Computed values

Formula; Functional; Remark; Result
TaVO5(100)/Sr3P2O8(01-12) interface; r2SCAN+rVV10 with HSE06 band edges; -; "valence band offset Ev(TaVO5) − Ev(Sr3P2O8) -0.26 eV; conduction band offset Ec(TaVO5) − Ec(Sr3P2O8) -4.30 eV"
aluminum nitride/Al0.5Ga0.5N, pseudomorphic on Al0.5Ga0.5N(10−10); HSE06+SOC; this method failed a lab check: barrier for holes; valence band offset Ev(AlN) − Ev(Al0.5Ga0.5N) -0.479 eV
molybdenum(110)/corundum-structured alumina(0001) interface; r2SCAN+rVV10; -; equilibrium interfacial distance d0 2.21 Å
aluminum(111)/sodium fluoride (110) interface; r2SCAN+rVV10; this method failed a lab check: a work of adhesion's change between two substrates; "work of separation 0.63 J/m2; min(W_sep, 2γ_metal) 0.63 J/m2; contact angle θ 113 deg"
film of hafnium dodecaboride (110) on cubic cadmium selenide (110); r2SCAN+rVV10; this method failed a lab check: work of separation; work of separation 1.39 J/m2
Au(001) on Mo-ended Mo3Si(001) (A15 structure); r2SCAN+rVV10; -; "work of separation 3.36 J/m2; min(W_sep, 2γ_metal) 2.79 J/m2; contact angle θ 0 deg; equilibrium interfacial distance d0 1.33 Å"
AlGaAs2(001) contacted by ScSn2; r2SCAN with HSE06 band edges; this method failed its lab check; "barrier height ΦBn 0.41 eV; barrier height ΦBp 1.33 eV"
rhodium(111)/yttrium orthoaluminate (001) interface; r2SCAN+rVV10; -; equilibrium interfacial distance d0 1.95 Å
interface between crystalline W3MoN4 and a-Al2O3, interfacial oxygen 7 nm⁻²; r2SCAN with HSE06 band edges; "a learned potential made the glass; doubtful"; barrier height ΦBp 3.416 eV
vanadium pentoxide (001)/calcium scandate (100) interface; r2SCAN+rVV10 with HSE06 band edges; -; "valence band offset Ev(V2O5) − Ev(CaSc2O4) -1.82 eV; conduction band offset Ec(V2O5) − Ec(CaSc2O4) -4.18 eV"
zinc silicon arsenide (100)/titanium dioxide (112) [I41/amd] interface; r2SCAN+rVV10 with HSE06 band edges; -; "valence band offset Ev(ZnSiAs2) − Ev(TiO2) 2.90 eV; conduction band offset Ec(ZnSiAs2) − Ec(TiO2) 1.00 eV"
silver(111)/boron phosphide (110) interface; r2SCAN+rVV10; -; equilibrium interfacial distance d0 2.11 Å